We ran ωB97M(2)//PBE0-D3(BJ) on the gas-phase reaction GeCl3(OPh) → GeCl3 + OPh (remark: not checked against measurements) and found that its bond dissociation enthalpy, ΔH_298 is 293.4 kJ mol⁻¹.
We ran ωB97M(2)//PBE0-D3(BJ) on the gas-phase reaction TeMe(OtBu) → TeMe + OtBu (remark: not checked against measurements; spin-orbit coupling is treated only roughly) and found that its bond dissociation enthalpy, ΔH_298 is 224.7 kJ mol⁻¹.
When the gas-phase reaction Ir(guan)3 → Ir(guan)2 + guan (guan: N,N'-diisopropyl-2-dimethylamidoguanidinato) is calculated with ωB97M(2)//PBE0-D3(BJ) (remark: not checked against measurements), the bond dissociation enthalpy, ΔH_298 is 304.6 kJ mol⁻¹.
When the gas-phase reaction ZrCl3(StBu) → ZrCl3 + StBu is calculated with CCSD(T)//PBE0-D3(BJ) (remark: not checked against measurements), the bond dissociation enthalpy, ΔH_298 is 353.1 kJ mol⁻¹.
We ran CCSD(T)//PBE0-D3(BJ) on the gas-phase reaction AlH2(OEt) → AlH(OEt) + H (remark: not checked against measurements) and found that its bond dissociation enthalpy, ΔH_298 is 355.6 kJ mol⁻¹.
When the gas-phase reaction ZnH(SiMe3) → ZnH + SiMe3 is calculated with ωB97M(2)//PBE0-D3(BJ), the bond dissociation enthalpy, ΔH_298 is 285.4 kJ mol⁻¹.
We ran CCSD(T)//PBE0-D3(BJ) on the gas-phase reaction Ti(NMe2)3(OtBu) → Ti(NMe2)3 + OtBu (remark: not checked against measurements) and found that its bond dissociation enthalpy, ΔH_298 is 472.4 kJ mol⁻¹.
When the gas-phase reaction SnCl3(NH2) → SnCl3 + NH2 is calculated with r2SCAN-D4//PBE0-D3(BJ) (remark: not checked against measurements), the bond dissociation enthalpy, ΔH_298 is 274.1 kJ mol⁻¹.